Computed values

Sr5Ca3Si4 (space group Pm) / r2SCAN + SOC (remark: The undoped crystal's own electrons and holes change the coefficient by 10 μV/K or more up to 10¹⁸ per cm³ at 600 K and up to 10¹⁹ at 900 K, and the second set's often at heavier doping and lower temperature too. Those values, of which some even have their sign reversed, hang on the gap, and on giving electrons and holes the same relaxation time. r2SCAN usually makes a gap too narrow. HSE06 gives these bands a gap of 0.84 eV) / intrinsic thermopower along the second most conductive direction at 600 K -5 uV/K
Cu2GeO3 (space group Cc) / HSE06 + SOC / intrinsic thermopower at 900 K -731 uV/K
Ba2Si (space group Pnma) / HSE06 + SOC / intrinsic thermopower at 900 K -44 uV/K
Sb4SiTe7 (space group P-3m1) / r2SCAN + SOC (remark: The undoped crystal's own electrons and holes change the coefficient by 10 μV/K or more up to 10¹⁸ per cm³ at 300 K, up to 10¹⁹ at 600 K and up to 10²⁰ at 900 K, and the second set's often at heavier doping and lower temperature too. Those values hang on the gap, and on giving electrons and holes the same relaxation time. r2SCAN usually makes a gap too narrow. HSE06 gives these bands a gap of 0.08 eV) / intrinsic thermopower at 300 K 48 uV/K / intrinsic thermopower at 600 K 82 uV/K
Sr5Bi2OS (space group P4/mmm) / HSE06 + SOC / intrinsic Seebeck coefficient along the a axis at 600 K 285 uV/K / intrinsic Seebeck coefficient along the a axis at 900 K 190 uV/K / c-axis Seebeck coefficient αc (undoped, T = 600 K) -801 uV/K / c-axis Seebeck coefficient αc (undoped, T = 900 K) -624 uV/K
BaMg3Sn2 (space group C2/m) / r2SCAN + SOC (remark: The undoped crystal's own electrons and holes change the coefficient by 10 μV/K or more up to 10²¹ per cm³ at 300 K, up to 10²¹ at 600 K and up to 10²¹ at 900 K, and the second set's often at heavier doping and lower temperature too. Those values hang on the overlap, and on giving electrons and holes the same relaxation time. r2SCAN can close a real gap. HSE06 gives these bands no gap) / intrinsic thermopower at 300 K 13 uV/K / intrinsic thermopower at 600 K 19 uV/K
Ba2MgAs2 (space group Cmc21) / HSE06 + SOC / intrinsic thermopower at 600 K -380 uV/K
SrCuNb2O6F (space group I-4m2) / HSE06 + SOC / intrinsic thermopower at 600 K -1029 uV/K
Ca4BiAsO (space group I4mm) / HSE06 + SOC / intrinsic Seebeck coefficient along the a axis at 600 K -1 uV/K / intrinsic Seebeck coefficient along the a axis at 900 K -17 uV/K
Na3As (space group P63/mmc) / r2SCAN + SOC (remark: The undoped crystal's own electrons and holes change the coefficient by 10 μV/K or more up to 10¹⁸ per cm³ at 600 K and up to 10¹⁹ at 900 K, and the second set's often at heavier doping and lower temperature too. Those values, of which some even have their sign reversed, hang on the gap, and on giving electrons and holes the same relaxation time. r2SCAN usually makes a gap too narrow. HSE06 gives these bands a gap of 0.66 eV) / intrinsic thermopower at 300 K -884 uV/K
AlSe (space group P63/mmc) / r2SCAN + SOC / intrinsic thermopower at 900 K -93 uV/K
PtSnSe (space group Pca21) / r2SCAN + SOC (remark: The undoped crystal's own electrons and holes change the coefficient by 10 μV/K or more up to 10¹⁹ per cm³ at 600 K and up to 10²⁰ at 900 K, and the second set's often at heavier doping and lower temperature too. Those values, of which some even have their sign reversed, hang on the gap, and on giving electrons and holes the same relaxation time. r2SCAN usually makes a gap too narrow. HSE06 gives these bands a gap of 0.67 eV) / thermoelectric power of the undoped crystal parallel to the b axis at 300 K 36 uV/K